Calculations on the RbKNb2O6(111) surface [P4mm, No. 99] with DFT-r2SCAN (remark: may be polar) yield a surface energy of 1.17 J m⁻².
With DFT-r2SCAN, we obtain for the Ti2W3N5(013) surface [Amm2, No. 38] a surface energy of 2.83 J m⁻².
With DFT-r2SCAN, we obtain for the CdZn3(NH2)2F6(100) surface [Pmn2_1, No. 31] a surface energy of 0.30 J m⁻².
Calculations on the Zr3PS4(0001) surface [R-3m, No. 166] with DFT-r2SCAN yield a surface energy of 0.04 J m⁻².
With DFT-r2SCAN, we obtain for the (103) surface of LaPrNi8Ru2 [Pmm2] a surface energy of 1.72 J m⁻².
Calculations on the NaBeSb(11-24) surface [P6_3/mmc, No. 194] with r²SCAN+rVV10 yield a surface energy of 0.72 J m⁻².
Calculations on a (210) slab of BaSrTi2O6 (BST50) [Fm-3m, No. 225] with DFT-r2SCAN yield a surface energy of 1.36 J m⁻².
With DFT-r2SCAN, we obtain for the (001) surface of Rb2WO4 [C2/m] a surface energy of 0.21 J m⁻².
With r²SCAN+rVV10, we obtain for a (120) slab of realgar (tetraarsenic tetrasulfide) [P2_1/c, No. 14] a surface energy of 0.19 J m⁻².
With DFT-r2SCAN, we obtain for the full-Heusler Rh2MnGe(111) surface a surface energy of 1.86 J m⁻².
Calculations on the Fe2IrAl2(103) surface [I4/mmm, No. 139] with DFT-r2SCAN yield a surface energy of 2.13 J m⁻².
Calculations on the Hf6C5O(10-1) surface [C2/m, No. 12] with DFT-r2SCAN yield a surface energy of 1.81 J m⁻².
Calculations on the NaBaScMoO6(311) surface [F-43m, No. 216] with DFT-r2SCAN (remark: perhaps lowered by a distortion) yield a surface energy of 1.16 J m⁻².
With DFT-r2SCAN, we obtain for the Ga8Al7PbAs16(211) surface [Fmm2, No. 42] a surface energy of 0.71 J m⁻².
With DFT-r2SCAN, we obtain for the CuHg2GaS4(101) surface [I-4, No. 82] a surface energy of 0.46 J m⁻².
With r²SCAN+rVV10, we obtain for the Ba2HfTe4(001) surface [Pbam, No. 55] a surface energy of 0.40 J m⁻².
With DFT-r2SCAN, we obtain for the (100) surface of MnCoSi2 [P21] a surface energy of 1.98 J m⁻².
With DFT-r2SCAN, we obtain for the CdSc4Hf(AsO4)6(101) surface [Cm, No. 8] a surface energy of 0.68 J m⁻².
Calculations on the Ir2GaAl(331) surface [Fm-3m, No. 225] with DFT-r2SCAN yield a surface energy of 1.85 J m⁻².
Calculations on the 2H-tungsten sulfoselenide(10-15) surface with r²SCAN+rVV10 (remark: may be polar) yield a surface energy of 1.17 J m⁻².
Calculations on the Zr2N(210) surface [P4/mmm, No. 123] with DFT-r2SCAN yield a surface energy of 1.99 J m⁻².
With DFT-r2SCAN, we obtain for the Ti2Be3Ga(21-30) surface [P6_3/mmc, No. 194] a surface energy of 2.42 J m⁻².
With DFT-r2SCAN, we obtain for the SrPd5(10-11) surface [P6/mmm, No. 191] a surface energy of 1.44 J m⁻².
With DFT-r2SCAN, we obtain for the (011) surface of MnP-type MoAs [Pnma] a surface energy of 1.38 J m⁻².
With DFT-r2SCAN, we obtain for the (001) surface of V5NiRh2 [P-4m2] a surface energy of 2.78 J m⁻².
Calculations on the SrLa3Al4O12(211) surface [Im-3m, No. 229] with DFT-r2SCAN yield a surface energy of 1.58 J m⁻².
Calculations on the Ta2CSe(0001) surface [P-3m1, No. 164] with DFT-r2SCAN yield a surface energy of 0.04 J m⁻².
Calculations on the InAlF4(100) surface [C2/c, No. 15] with DFT-r2SCAN yield a surface energy of 0.12 J m⁻².
With DFT-r2SCAN, we obtain for the Pt6AlSi2(10-10) surface [P-62m, No. 189] a surface energy of 1.52 J m⁻².
Calculations on the Ti9Nb9Zn17Ga37(211) surface [Immm, No. 71] with DFT-r2SCAN yield a surface energy of 1.27 J m⁻².
Calculations on the (001) surface of MnAl7Nb8O31F [P1] with DFT-r2SCAN yield a surface energy of 0.76 J m⁻².
Calculations on the TaPt2(013) surface [Immm, No. 71] with DFT-r2SCAN yield a surface energy of 2.42 J m⁻².